{"formula": "gas-phase dissociative electron attachment e⁻ + Ta(OMe)2 → Ta(OMe)⁻ + OCH3", "xc": "B2GP-PLYP-D3(BJ)//ωB97X-D3(BJ)", "remark": "not checked against measurements; a ground state's spin is unsure", "thermodynamic energy threshold E_thr at 0 K [eV]": 5.41}
{"formula": "initially bare CoSi2(111), ending in a Si-Co-Si trilayer, after adsorbing 8.2 H per nm²", "case": "lateral cell area of 1.10 nm²", "xc": "RPBE//r2SCAN+rVV10", "work function (WF) [eV]": 4.14, "ΔΦ relative to the unmodified surface [eV]": -0.91}
{"formula": "otherwise H-covered 4H-SiC(000-1)", "case": "reaction H(g) + F* → HF(g) (abstraction by a radical) at a surface C atom, a neighbouring C bears H, 0.98 nm² cell", "xc": "transition-state theory on HSE06-D3(BJ)//r2SCAN+rVV10", "remark": "r2SCAN+rVV10 missed its lab check on barriers", "log_10 r for barrier crossing from the gas phase (r in s⁻¹ per unoccupied site, p = 1 Torr, T = 1100 °C)": 3.9, "log_10 r for barrier crossing from the gas phase (r in s⁻¹ per unoccupied site, p = 1 Torr, T = 1350 °C)": 4.3, "log_10 r for barrier crossing from the gas phase (r in s⁻¹ per unoccupied site, p = 1 Torr, T = 1600 °C)": 4.6}
{"formula": "the gas-phase dissociative electron attachment e⁻ + SnCl3(SMe) → SnCl3 + SMe⁻", "xc": "PBE0-D3(BJ)//ωB97X-D3(BJ)", "remark": "not checked against measurements", "thermodynamic energy threshold E_thr at 0 K [eV]": 0.97}
{"formula": "nitrided SiO2 on Si(001)", "case": "Si atom (bonded to 3 O at 1.61 to 1.62 Å and 1 S at 2.10 Å; bonded to the added S; 1.7 Å into the amorphous SiO2 from the interface) at an N dangling bond (backed by two Si) with S in place of the N (charge 0; 2.1 Å into the amorphous SiO2 from the interface) in a stack", "xc": "PBEsol ΔSCF on HSE06 geometries", "remark": "atoms' shifts narrowly missed their lab check; one small model of the interface; the frozen core made Si's shifts 12% too large in test molecules", "Si 2p core-level shift relative to the same atom in the defect-free structure [eV]": 0.06, "Si 2p ΔBE, initial-state part (with defect minus without, same atom) [eV]": 0.30, "final-state contribution to the Si 2p core-level shift relative to the same atom without the defect [eV]": -0.24}
{"formula": "HfZrO4", "sg": "Pc", "case": "Mn migration by the interstitial mechanism, an ordered alloy, path: the lowest for long-range travel along one line, charge +3", "xc": "r²SCAN", "remark": "a rival form or path lies close; the supercell may bias an open shell's anisotropy; not checked against measurements", "minimum eigenvalue of ΔPij = Pij(saddle) − ⟨Pij(ground state)⟩, averaged over orientations, P being the elastic dipole tensor (positive for expansion) [eV]": -14.6, "intermediate principal value of the saddle-point elastic dipole tensor relative to the orientation-averaged ground state (positive = expansive) [eV]": 1.5, "largest principal value of the saddle-point elastic dipole tensor relative to the orientationally averaged ground-state dipole tensor (positive for lattice expansion) [eV]": 29.7}
{"formula": "1H-AlCaSi", "case": "crystal structure from r2SCAN", "xc": "HSE06", "ρλ along the a axis at constant λ [×10⁻¹⁶ Ω m²]": 16.9, "(ρ₀λ)_c, constant mean free path [×10⁻¹⁶ Ω m²]": 25.9, "ρλ (constant λ, from direction-averaged σ) [×10⁻¹⁶ Ω m²]": 19.1}
{"formula": "reaction MoCp(CO)2(NO)* → Mo(cyclo[CCHCHCHCH])(CO)2(NO)* + H* on Mo(321)", "xc": "rev-vdW-DF2", "remark": "this method missed its lab check; it probably has a faster way to split", "activation energy (Ea) relative to the adsorbed reactant state [eV]": 1.18, "transition-state energy referenced to the vapour-phase reactant [eV]": -5.13}
{"formula": "free-standing (101) slab of polar orthorhombic (Pca21) HfO2 with 4 cation layers", "case": "polarization along c, 1 F⁻ adsorbed on the positive surface and 1 O replaced by F on the negative surface per 36 Å² cell", "xc": "r2SCAN+rVV10", "remark": "not checked against measurements", "cation layer 1 effective coordination number (layers numbered from the +P face)": 5.1, "cation layer 2 effective coordination number (layers numbered from the +P face)": 6.6, "cation layer 3 effective coordination number (layers numbered from the +P face)": 6.8, "cation layer 4 effective coordination number (layers numbered from the +P face)": 5.1}
{"formula": "CH3CHCH2 adsorbate on Mo3Si(110), Si-terminated", "xc": "r2SCAN+rVV10//rev-vdW-DF2", "remark": "the same calculation in rev-vdW-DF2 missed its lab check on binding energies", "harmonic Gibbs free energy of adsorption at 10 Pa and 200 °C [eV]": 0.50, "harmonic Gibbs free energy of adsorption at 10 Pa and 300 °C [eV]": 0.77, "harmonic Gibbs free energy of adsorption at 10 Pa and 400 °C [eV]": 1.03}
{"formula": "elementary step CH2CH* + * → CH2* + CH* on Ir(211)", "xc": "harmonic transition-state theory on rev-vdW-DF2", "remark": "this method missed its lab check on barriers", "decadic logarithm of the forward rate coefficient in s⁻¹ at 200 °C": 0.3, "decadic logarithm of the forward rate coefficient in s⁻¹ at 300 °C": 2.5, "decadic logarithm of the forward rate coefficient in s⁻¹ at 400 °C": 4.0, "lg(k_rev/s⁻¹) at 300 °C, site-normalised, unit coverages": -0.2}
{"formula": "HfCl4 on GaN(0001) where each top Ga atom carries either NH2 (three in four) or NH3 (one in four)", "case": "undissociated, 0.95 molecules/nm²", "xc": "RPA+rSE@PBEsol//r2SCAN+rVV10", "remark": "not checked against measurements; the slab has an unscreened polarization field", "adsorbate binding energy Eb (more negative = stronger binding) [eV]": -1.69}
{"formula": "gas-phase abstraction from TaF5 by CH3 to form TaF4 and CH3F", "xc": "ωB97M-V//ωB97X-D3(BJ)", "Eckart tunnelling factor κ at 100 °C for the highest TS": 2.2, "Eckart tunnelling factor κ at 200 °C for the highest TS": 1.6, "Eckart tunnelling factor κ at 300 °C for the highest TS": 1.4, "Eckart tunnelling factor κ at 400 °C for the highest TS": 1.3}
{"formula": "polar orthorhombic (Pca21) Hf0.5Zr0.5O2 with uncompensated vacancies on 1.56% of the O sites", "case": "stress-free, one quasi-random Hf16Zr16O63 cell, uniform polarization reversal with the polar and spacer layers swapping roles", "xc": "HSE06 on r2SCAN+rVV10 geometries", "computed bandgap energy (at the transition state) [eV]": 2.31}
{"formula": "gas-phase reaction TaCl4(OMe) → TaCl3(OMe) + Cl", "xc": "ωB97M-V//PBE0-D3(BJ)", "DH_298 (bond dissociation enthalpy) [kJ mol⁻¹]": 370.6, "Gibbs energy change on reaction at 298 K and 1 bar [kJ mol⁻¹]": 327, "Gibbs energy change on reaction at 500 K and 1 bar [kJ mol⁻¹]": 297, "Gibbs energy change on reaction at 700 K and 1 bar [kJ mol⁻¹]": 268}
{"formula": "the reaction CH3CH(CH)NC(CH3)NCH(CH3)CH3* + O* → CH3CH(CH)NC(CH3)NCH(CH2)CH3* + OH* on Co(0001)", "xc": "rev-vdW-DF2", "length of the breaking C-H bond in the transition state [angstrom]": 1.42, "length of the forming H-O bond in the transition state [angstrom]": 1.24, "imaginary frequency of the transition state (magnitude, rigid slab) [cm^-1]": 1354, "q_Bader(ads) at the TS [e]": -1.76, "ZPVE correction to the forward barrier height [eV]": -0.16}
{"formula": "Sb adatom on free-standing monolayer 2H-MoS2", "xc": "dielectric-dependent range-separated hybrid r2SCAN", "remark": "such values missed their lab check", "(0/+) charge transition level above the VBM [eV]": 1.16, "donor ionization energy (0/+) [eV]": 1.59, "(+1/0) charge transition level relative to the vacuum level [eV]": -5.50, "acceptor ionization energy (−/0) [eV]": 2.61, "(−/0) charge transition level below the CBM [eV]": 0.14, "(0/-1) charge transition level relative to the vacuum level [eV]": -4.05}
{"formula": "BiAg2O3", "sg": "Pnna", "case": "crystal structure from r²SCAN, cell edges a, b, c in order of increasing length", "xc": "r2SCAN + Boltzmann transport with a constant mean free path", "remark": "not checked against measurements; its Fermi surface is small, so slight doping could change this greatly", "three-axis average of the transverse orbital MR at a field-mean free path product of 100 T nm [%]": 6.3, "three-axis average of the transverse orbital MR at a field-mean free path product of 1000 T nm [%]": 160, "longitudinal orbital MR ratio [ρ(B) − ρ(0)]/ρ(0) at Bℓ = 100 T nm, three-axis mean [%]": 3.9, "longitudinal orbital MR ratio [ρ(B) − ρ(0)]/ρ(0) at Bℓ = 1000 T nm, three-axis mean [%]": 43}
{"formula": "amorphous In-Ga-Zn oxide (In:Ga:Zn = 2:1:3)", "case": "Zn atom (bonded to 4 O; 3.47 Å from the defect) at an O vacancy (charge +2; the missing O was bonded to 2 In, 1 Ga and 1 Zn; nearest metals In at 2.4 Å, In at 2.5 Å, Zn at 2.6 Å, Ga at 2.8 Å and Zn at 2.9 Å)", "xc": "r²SCAN", "remark": "not checked against measurements; a learned potential made the glass; without the cell's charged background, about 0.2 eV higher per unit of positive charge; with the core hole its sign may differ", "initial-state ΔBE(Zn 1s) vs. the Zn mean in the defect-free film [eV]": -0.10, "change in the atom's initial-state Zn 1s binding energy on introducing the defect [eV]": -0.07}
{"formula": "Co substitutional at the Mo site of freestanding single-layer 2H-MoSe2", "xc": "r2SCAN+rVV10", "remark": "such values missed their lab check", "acceptor ionization energy (−/0) [eV]": 1.16, "(−/0) charge transition level below the CBM [eV]": 0.41, "(0/-1) charge transition level relative to the vacuum level [eV]": -4.42, "(2−/−) charge transition level above the VBM [eV]": 1.94, "(2−/−) charge transition level below the CBM [eV]": -0.37, "(-1/-2) charge transition level relative to the vacuum level [eV]": -3.64}
{"formula": "the gas-phase dissociative ionization e⁻ + AlH3 → AlH2⁺ + H + 2 e⁻", "xc": "ωB97M-V//ωB97X-D3(BJ)", "remark": "not checked against measurements", "thermodynamic energy threshold E_thr at 0 K [eV]": 10.61}
{"formula": "polar orthorhombic (Pca21) HfO2 with Al on 12.5% of the cation sites and compensating vacancies on 3.12% of the O sites, with the dopants clustered on neighbouring sites", "case": "stress-free, Hf28Al4O62 cell, lowest unconstrained path found for polarization reversal in 32 formula units", "xc": "r2SCAN+rVV10", "remark": "not checked against measurements", "switching barrier Eb [meV per formula unit]": 47.2}
{"formula": "a free-standing (10-10) film of 6 cation layers cut from wurtzite (P63mc) AlN", "case": "2×1 cell, with 3 H2O taken up on each face per 31 Å² cell", "xc": "r2SCAN+rVV10", "remark": "this method missed its lab check", "specific surface energy (mean of both faces, relative to the crystal and free H2O at 0 K) [J m⁻²]": -1.71, "adsorption energy per H2O relative to the bare film (negative if favorable) [eV]": -2.789}
{"formula": "amorphous Al2O3 with 7.2 OH per 100 Å² of surface", "case": "H2 adsorbed on a full inhibitor layer of (dimethylamino)trimethylsilane (bound by SiMe3(NMe2) + H* → SiC3H9* + C2H7N; 2.7 per nm²), lateral cell area 1.11 nm², under 10 Pa of gas", "xc": "transition-state theory on rev-vdW-DF2//r2SCAN+rVV10", "remark": "r2SCAN+rVV10 missed its lab check on layers' densities and losses; one patch of a glass that a learned potential made; the slab has a lower form", "base-10 logarithm of the equilibrium fractional coverage of the intact adsorbate at 250 °C, without reactions": -7.0}